crystal; space group; system; theory; remark; surface energy [J/m2]
VRh; Cmmm; (100) surface, 11.5 Å film; r²SCAN+SOC; -; 3.11
kotulskite (PdTe); -; (10-10) face, 3.6 Å thick layer; SCAN+rVV10; -; 0.54
MoNbN (11-20) surface; P3m1; 7.7 Å thick layer; HSE; doubtful: it includes the strain energy of another functional's geometry; 2.34
Mo₅Nb (010) surface; C2/m; 4.5 Å thick layer; PET-OMAD-S (machine-learned potential); -; 2.81
Rh3Ni2CuAl6; C2/m; (001) surface, 12.4 Å film; r²SCAN; -; 1.71
Zr₃Hf₂N₄ (10-10) surface; P-3m1; 8.3 Å thick layer; GGA-PBEsol; -; 2.65
MnSn₂Te₄ (100) surface; C2/m; 6.8 Å thick layer; r²SCAN; doubtful: it includes the strain energy of another functional's geometry; 0.26
PtK₂Sb₂ (100) surface; Cmcm; 13.8 Å thick layer; HSE; -; 0.15
Ba₂Se₃ (010) surface; P-1; 19.6 Å thick layer; PBEsol+D3(BJ); doubtful: it includes the strain energy of another functional's geometry; 0.74
InZn₂AgSr (100) surface; Imm2; 8.7 Å thick layer; GGA-PBEsol; -; 0.84
In₄Rh₅Mn (110) surface; P4/mmm; 6.7 Å thick layer; HSE03; doubtful: it includes the strain energy of another functional's geometry; 1.43
Mo₃V₂Nb₄ (10-10) surface; P-3m1; 7.8 Å thick layer; PET-OMAD-S (machine-learned potential); -; 2.78
Hf₄SiP (101) surface; P4/mcc; 6.0 Å thick layer; BLYP; doubtful: it includes the strain energy of another functional's geometry; 1.55
Ti4Rh5Al; P4/mmm; (110) surface, 6.2 Å film; BEEF-vdW; doubtful: it includes the strain energy of another functional's geometry; 1.95
Ga₄InP₂As₃ (100) surface; I-4m2; 8.0 Å thick layer; GGA-PBEsol; -; 0.71
AlPt₅ (110) surface; P4/mmm; 9.8 Å thick layer; HSE; doubtful: it includes the strain energy of another functional's geometry; 1.84
corundum-type Ga₂O₃ (0001) surface; -; 6.7 Å thick layer; rSCAN; doubtful: it includes the strain energy of another functional's geometry; 1.19
ZrAu2Ga; Fm-3m; (110) surface, 9.3 Å film; GGA-PBEsol; -; 1.23
LaSbO₄ (001) surface; C2/c; 10.2 Å thick layer; PBEsol+D3(BJ); doubtful: it includes the strain energy of another functional's geometry; 1.44
ScNi2Ga; Fm-3m; (110) surface, 10.5 Å film; r²SCAN+rVV10; -; 1.75
SrBaTe₂ (110) surface; P4/mmm; 13.6 Å thick layer; rev-vdW-DF2; doubtful: it includes the strain energy of another functional's geometry; 0.38
In₈Ag₃Au (111) surface; Pm-3m; 11.4 Å thick layer; HSE; doubtful: it includes the strain energy of another functional's geometry; 0.54
AlGaP₂ (11-20) surface; R-3m; 9.6 Å thick layer; DFT-LDA; doubtful: it includes the strain energy of another functional's geometry; 1.06
PtNiZn3; C2/c; (001) surface, 4.3 Å film; vdW-DF-cx; doubtful: it includes the strain energy of another functional's geometry; 1.94
MnMo₂V₆ (010) surface; C2/m; 8.5 Å thick layer; r²SCAN; -; 2.82
In₄CuPt₂ (10-11) surface; R-3m; 3.7 Å thick layer; BEEF-vdW; doubtful: it includes the strain energy of another functional's geometry; 0.67
Ni₈Sb (001) surface; I4/mmm; 7.2 Å thick layer; HSE; doubtful: it includes the strain energy of another functional's geometry; 1.15
VSiSb (100) surface; P4/nmm; 3.5 Å thick layer; HSE; doubtful: it includes the strain energy of another functional's geometry; 1.17
InAu₂ (101) surface; I4/mcm; 9.1 Å thick layer; HSE; doubtful: it includes the strain energy of another functional's geometry; 0.71
MoV₅ (100) surface; Cmmm; 8.5 Å thick layer; r²SCAN; -; 2.68
MgSiPAs (010) surface; Cc; 4.1 Å thick layer; r²SCAN; -; 0.68
NbAu2; P6/mmm; (11-20) surface, 4.6 Å film; GGA-PBEsol; -; 1.61